Computed values

S-doped InGaZnO₄ (R3m, 6.25% of O sites substituted, 3.1×10²¹ cm⁻³), crystal with Ga and Zn in separate layers, periodic array of neutral dopants, site beside 1 Ga and 3 Zn, at the undoped r2SCAN lattice, site symmetry 3m, no spin-orbit coupling
functional: LAK on r2SCAN geometries
remark: not checked against measurements; another form is close in energy, and other methods may prefer it
ΔE on doping of the lowest split VBM level: -0.509 eV
share of the valence-band-edge spectral weight in the lowest split level: 14 %
valence band edge shift due to doping (second split component from the bottom): 0.347 eV
spectral weight of the second-lowest VBM-derived level: 64 %

polar orthorhombic (Pca21) Hf0.5Zr0.5O2 with W on 6.25% of the cation sites and compensating vacancies on 3.12% of the cation sites, stress-free, one quasi-random Zr15Hf14W2O64 cell
functional: r2SCAN+rVV10
V/N_cation: 33.29 Å3
avg. polar displacement of anions vs. ideal fluorite lattice sites: 0.299 Å

ABC thermal ALD cycle for Ru on Ru(0001) (A = Ru(dmbd)(CO)₃, B = CH₃CH₂I, C = H₂), doses: 10 Pa for 2 s then 100 Pa for 10 s then 100 Pa for 10 s, with 5 s purges, dmbd: 2,3-dimethylbutadiene
functional: a mean-field microkinetic model on rev-vdW-DF2 (worse than guessing on published processes)
remark: this model missed its lab check; the model has no sink for the precursor's carbon, so any that stays limits growth; no growth of Ru, with solid C favoured; that may be false, as this functional puts deposition too far uphill; not yet steady
net Ru GPC at 100 °C: 0.00 atoms/nm²

amorphous In-Ga-Zn oxide (In:Ga:Zn = 4:1:1), In atom (bonded to 5 O and 1 H; to 6 O without the defect; 2.29 Å from the defect) at an O vacancy holding two H (charge +2; as one H on metal and a hydroxyl; the missing O was bonded to 2 In, 1 Ga and 1 Zn; nearest metals In at 1.6 Å, Ga at 2.4 Å, In at 2.5 Å, Zn at 2.8 Å and In at 3.7 Å)
functional: HSE06 on r2SCAN geometries
remark: such values missed their lab check, which had only other elements; a learned potential made the glass
quadrupole coupling constant C_Q of ¹¹⁵In: 211 MHz